First-principles data

Rb2KCrOF5 (space group Fmm2) by r²SCAN+U => shortest Cr–O distance 1.68 Å, shortest Cr–F distance 1.88 Å, shortest K–F distance 2.50 Å, shortest Rb–F distance 3.04 Å
Ti2NbNi2Al5 (space group P4/mbm) by r2SCAN => shortest Ni–Al distance 2.46 Å, shortest Ti–Ni distance 2.50 Å, shortest Nb–Al distance 2.74 Å